Simulation summary

Crystal, Functional, Minimum bond length from adsorbed-species aluminum to surface nickel [Å], Shortest bond between an Al atom of the adsorbate and an Al atom of the surface [Å], Minimum bond length from adsorbed-species hydrogen to surface nickel [Å], Length of the Al–N bond in the adsorbed state [Å], Longest C-N bond length in the adsorbate [Å], Longest Al-H bond length in the adsorbate [Å]
AlH2(N(CH3)3) on the Al/Ni-terminated NiAl(110) surface, rev-vdW-DF2, 2.40, 2.86, 1.59, 2.10, 1.49, 1.83